Calculated properties

HSE06 on r²SCAN+rVV10 geometries predicts that 1L-NbOI₂ (NbOI₂-type) (biaxially strained by -1%, polar distortion removed, polar-phase cell retained) (remark: not checked against measurements) has an energy referenced to the polar configuration of 8.78 meV per 8-atom cell.
r2SCAN gives a single layer of NbOI₂-structured NbOClBr with Cl and Br alternating on the bridging sites and the metal atoms paired across Cl (in a form with the cell's two metals shifted opposite ways, on its own relaxed lattice) (remark: not checked against measurements) an energy referenced to the polar configuration of 5.6 meV per 8-atom cell.